Calculated properties

Compound  System  Method  Remark  Result
monolayer Al2SSe2 in the α-In2Se3 structure with atomic sequence S–Al–Se–Al–Se from bottom to top  energy zero: polar form, fourfold metal down, structure: polarization reversed, lattice relaxed for this structure  r²SCAN  not checked against measurements  energy relative to the polar form 55.67 meV per 5-atom cell
an α-In2Se3-type monolayer of Ga2Se2Te (Se-Ga-Te-Ga-Se from the bottom)  in a form that is polar, but stacked as AbBaC, on its own relaxed lattice  LDA  not checked against measurements; rough, as the gap is nearly or fully closed; the gap closes away from the polar form, so it's sensitive to the k-mesh; the polar form is unstable  energy relative to the polar form 0.33 meV per 5-atom cell
α-In2Se3-type monolayer of Ga2SeTe2 (Te-Ga-Se-Ga-Te from the bottom)  in a form with sixfold metals and the middle anion centred (AbCaB), on its own relaxed lattice  GGA-PBEsol  not checked against measurements; the gap closes away from the polar form, so it's sensitive to the k-mesh  energy relative to the polar form 344.47 meV per 5-atom cell
an α-In2Se3-type monolayer of In2SeTe2 (Se-In-Te-In-Te from the bottom)  the polar form is the one with its fourfold metal below, in the reversed form with its fourfold metal above, on the polar form's lattice  GGA-PBEsol  not checked against measurements; the gap closes away from the polar form, so it's sensitive to the k-mesh  energy relative to the polar form 19.20 meV per 5-atom cell
2D α-In2Se3-like AlGaSeTe2 with the bottom-to-top atomic sequence Te-Al-Se-Ga-Te  AbCaB phase, octahedral–octahedral, middle anion central, independently optimized lattice, zero at the polar form with the fourfold cation beneath  LDA  not checked against measurements; the gap closes away from the polar form, so it's sensitive to the k-mesh; the polar form is unstable  energy relative to the polar form 88.48 meV per 5-atom cell
α-In2Se3-type monolayer AlGaSe3 (Se-Al-Se-Ga-Se, bottom to top)  AbBaC-stacked polar form on its own relaxed lattice, the reference polar form having its fourfold metal below  r²SCAN  not checked against measurements  energy relative to the polar form -5.44 meV per 5-atom cell
α-In2Se3-type monolayer of Ga2S2Se (S-Ga-Se-Ga-S from the bottom)  in a form with both metals fourfold, on its own relaxed lattice  GGA-PBEsol  not checked against measurements  energy relative to the polar form 87.03 meV per 5-atom cell
an α-In2Se3-type monolayer of In2Se2Te (Se-In-Se-In-Te from the bottom)  the polar form is the one with its fourfold metal below, in a form that is polar, but stacked as AbBaC, on the polar form's lattice  GGA-PBEsol  not checked against measurements; rough, as the gap is nearly or fully closed; the gap closes away from the polar form, so it's sensitive to the k-mesh  energy relative to the polar form 11.25 meV per 5-atom cell
α-In2Se3-type monolayer AlInSe3 (Se-Al-Se-In-Se, bottom to top)  reversed state with the fourfold cation uppermost, in-plane lattice held at the polar value, polar state having the fourfold cation beneath  HSE06 on r2SCAN+rVV10 geometries  not checked against measurements  energy relative to the polar form 109.50 meV per 5-atom cell; electrostatic potential step (vacuum above minus below) 1.609 V
2D α-In2Se3-like AlGaSSe2 with the bottom-to-top atomic sequence Se-Al-S-Ga-Se  reversed state with the fourfold cation uppermost, in-plane lattice held at the polar value, polar state having the fourfold cation beneath  HSE06 on r2SCAN+rVV10 geometries  not checked against measurements; the polar form has no barrier to reversal  energy relative to the polar form -339.50 meV per 5-atom cell; electrostatic potential step (vacuum above minus below) 2.018 V
2D α-In2Se3-like GaInSeTe2 with the bottom-to-top atomic sequence Te-Ga-Se-In-Te  AbBaC-stacked polar form on its own relaxed lattice, the reference polar form having its fourfold metal below  r2SCAN+rVV10  not checked against measurements; the gap closes away from the polar form, so it's sensitive to the k-mesh  energy relative to the polar form 18.50 meV per 5-atom cell
an α-In2Se3-type monolayer of Al2Se2Te (Se-Al-Te-Al-Se from the bottom)  in a form with sixfold metals and the middle anion centred (AbCaB), on its own relaxed lattice  r2SCAN+rVV10  not checked against measurements; the gap closes away from the polar form, so it's sensitive to the k-mesh  energy relative to the polar form 46.16 meV per 5-atom cell